Calculations on HfBi17Y6O36 [P1] with HSE yield a calculated least direct gap of 0.91 eV.
Calculations on the (10-10) face of RuNi3Sc2 [P63/mmc] with r²SCAN (remark: on (10−10), with the saddle 0.88 eV below the gas) yield a barrier to splitting gaseous H2S in r2SCAN of 0.00 eV.
Calculations on AgSbTe [C2/m] with r2SCAN+rVV10 yield a formation energy of -0.03 eV/atom.
Calculations on ZrAg4Te4 [P2/m] with r2SCAN+rVV10 yield a net magnetic moment of 0.00 μB/atom.
With r²SCAN, we obtain for Cu2SrGeSe4 [Ama2] an energy of the cheapest swap of two unlike atoms of 1.70 eV.
With HSE, we obtain for In3GaO6 [Ia-3] a net magnetic moment of 0.00 μB/atom.
Calculations on Bi3Sr5 [P63/mcm] with r2SCAN+rVV10, from the elastic constants yield a longitudinal sound speed of a polycrystal of 3.21 km/s, a shear sound speed of a polycrystal of 1.93 km/s and a Debye temperature from the elastic constants of 187 K.
With derived from HSE06, and from the study of self-trapping (r2SCAN+rVV10, with the carrier's self-interaction removed), with any spin-orbit correction, we obtain for rutile GeO2 a calculated band gap, with any spin-orbit shift, less the depth of the self-trapped hole's level of 3.13 eV.
With r²SCAN, we obtain for TlTcZr2 [P4/mmm] a shear modulus of 53 GPa and a Young's modulus of 140 GPa.
With r²SCAN, we obtain for Ga2NiCo [P4/mmm] a shear modulus of 72 GPa and a Young's modulus of 191 GPa.
With r²SCAN, we obtain for the (10-10) surface of hexagonal ReB2 [P63/mmc] a work function of 4.74 eV.
Calculations on CuPtPS2 [Cmc21] with the study of doping limits (r2SCAN, against HSE06's band edges) yield a n-type doping limit below the conduction-band bottom of -0.35 eV, a p-type doping limit above the valence-band top of -1.42 eV and a lower doping limit of -1.42 eV.